Calculated properties

| compound | case | theory | remark | O 1s XPS binding energy shift (initial-state approximation) referenced to the mean of all O sites in the defect-free film [eV] | initial-state chemical shift of the O 1s XPS binding energy from the same atom's defect-free value [eV] |
|---|---|---|---|---|---|
| low-density amorphous InGaZnO₄ (5.53 g/cm³) | O atom (bonded to 3 In and 1 Ga; 2.96 Å from the defect) at interstitial H (charge +1; as a hydroxyl; nearest metals Ga at 2.3 Å, Ga at 2.3 Å, Zn at 2.5 Å, In at 2.9 Å and In at 3.0 Å) | r2SCAN meta-GGA | not checked against measurements; a learned potential made the glass; includes a lasting rearrangement of the glass; without the cell's charged background, about 0.2 eV higher per unit of positive charge; with the core hole its sign may differ | 0.05 | -0.19 |